Simulation summary

gaseous C3F8, name: octafluoropropane / ωB97M-V without VV10//ωB97X-D3(BJ) / μ: 0.13 D / orientationally averaged static electronic polarizability: 6.82 Å^3
gaseous Os(CO)3 / PBE0-D3(BJ) / electric dipole moment: 2.67 D / HOMO energy, E_HOMO: -6.71 eV / calculated HOMO-LUMO energy gap: 3.27 eV / vibrational zero-point energy: 66.4 kJ/mol / S⦵(298 K): 367 J/(mol K) / harmonic frequency of the strongest IR band: 2064 1/cm